DFT results

## one Co atom on free-standing monolayer 1T-TiS2 with two S vacancies, one in each face and as close as they can be
rev-vdW-DF2 on r2SCAN+rVV10 geometries results
remark: not checked against measurements; the empty opening is metastable
Eb for penetration through the sheet, from the landing site: 1.50 eV
barrier to cross the sheet from its most stable binding site: 1.64 eV